{"formula": "UBN", "sg": "#63", "case": "(100) facet, 3.5 Å film", "xc": "DFT-HSE06", "DOS within ~0.2 eV of EF [states/eV per atom]": 0.646}